Computed values

Formula, Space group, Case, Functional, Remark, Result
silicon dioxide, P4₂/mnm, "(100) surface, rutile phase, relaxed 1×1 slab, thickness 16.7 Å, interlayer spacing at the cut 0.47 Å, O termination on both faces, Si at a depth of 0.91 Å from the outermost atom", DFT (r2SCAN), -, outward displacement from the bulk site -0.01 Å; lateral displacement from the bulk site 0.10 Å; Bader charge 3.21 e; shortest Si-O distance 1.682 Å
fluorinated (001) surface of monoclinic HfO₂ with a bridging F coverage of 7.6 nm⁻², -, "O atom (in C5HF6O2; bonded to C, and to Hf of the surface; one of 2 alike) of reacted hexafluoroacetylacetone (enol) (split into C5HF6O2 (on Hf) and H (on O)), adsorbed at an areal density of 0.95/nm²", HSE06 ΔSCF on r²SCAN+rVV10 geometries, "not checked against measurements; one of several forms of this termination; the surface is metastable, as it has a lower form; other products may be lower", core-level O 1s binding-energy shift (relative to O bonded to C in gaseous Hhfac) -1.07 eV